Crystal & Symmetry & Method & Permittivity at 633 nm (ε1) & Permittivity at 633 nm (ε2) \\
\hline
MgPtZn2 & I4/mmm & r2SCAN meta-GGA & 3.6 & 22 \\
D019 TiCo3 & - & r2SCAN meta-GGA & 15 & 36 \\
Pd9Ga2Bi & #123 & r2SCAN meta-GGA & -8.5 & 35 \\
Zr2Pt9In & #123 & r2SCAN meta-GGA & 11 & 39 \\
La3Pd4Zn7 & #12 & r2SCAN meta-GGA & -10 & 18 \\
IrPt2Zn6 & #12 & r2SCAN meta-GGA & -5.8 & 17 \\
CaAg2Zn2 & #139 & r2SCAN meta-GGA & -19 & 7.5 \\
La4Rh3Si & #25 & r2SCAN meta-GGA & -0.03 & 25 \\